## NaLi<sub>2</sub>Sb (R3m, no. 160)
r2SCAN results
enthalpy of formation: -0.64 eV/atom

## Ra<sub>3</sub>GeO (Pnma, no. 62)
r²SCAN+rVV10 results
net magnetic moment μ: 0.00 μ_B/atom

## SnGeO4 (P2/c)
r2SCAN results
net magnetic moment μ: 0.00 μ_B/atom

## TiFeGe (F-43m, no. 216)
r2SCAN results
remark: the magnetic order is undecided
maximum on-site magnetic moment: 1.99 μ_B
μ<sub>0M</sub>: 0.00 T
absolute spin polarisation at the Fermi level: 0.0 %
E(lowest non-FM order) − E(FM): -4 meV per magnetic atom

## KLi<sub>3</sub>I<sub>4</sub> (I-42m, no. 121)
r2SCAN results
ρ: 3.35 g/cm³
atomization energy per atom: 2.75 eV/atom

## Ba<sub>2</sub>Ge<sub>5</sub>Si<sub>3</sub>O<sub>18</sub> (P-6, no. 174)
r²SCAN+rVV10 results
incompressibility: 128 GPa

## BaCuScS<sub>3</sub> (Cmcm, no. 63)
r2SCAN results
net magnetic moment μ: 0.00 μ_B/atom

## Tl2ThSnTe4 (C2/m)
r²SCAN, of the electrons alone, at long wavelengths results
linear birefringence: 0.175
refractive index n: 3.468

## AcSi<sub>3</sub> (P6<sub>3</sub>/mmc, no. 194)
r2SCAN results
net magnetic moment μ: 0.00 μ_B/atom

## Ir2ZnAl (P4/mmm)
r2SCAN results
enthalpy of formation: -0.67 eV/atom

## CaAl4 (I4/mmm)
isotropic Eliashberg theory in PBEsol results
superconducting T<sub>c</sub> within the isotropic approximation to Eliashberg theory: 0.5 K

## Hf<sub>2</sub>NCl<sub>2</sub> (R-3m, no. 166), wavelength: 633, thickness: 10
r2SCAN results
lowest principal plasma energy: 0.61 eV
R at 633 nm: 54 %
−Re(ε)/Im(ε) at a wavelength of 633 nm: 0.09
lightness index L*: 74
CIE a*: 2
b*: 10